First-principles data

Compound & Space group & Functional & Shear modulus [GPa] & Young's modulus [GPa] \\
\hline
LuScPtB3C3Bi & R3, no. 146 & r2SCAN & 60 & 154 \\
Ag2LiSb & I4/mmm, no. 139 & r2SCAN & 18 & 49 \\
Ac2Ge2O7 & P2_12_12_1, no. 19 & r2SCAN & 38 & 99 \\
Si2B3O6N & R32 & r2SCAN & 27 & 64 \\
TiGe & Cmcm, no. 63 & r2SCAN & 69 & 177 \\
Hf2InO4N & Cmcm, no. 63 & r2SCAN & 68 & 180 \\
GaInSiSe2 & P3m1, no. 156 & r2SCAN+rVV10 & 21 & 51 \\
HfSc3N4 & Pm-3m, no. 221 & r2SCAN & 184 & 437 \\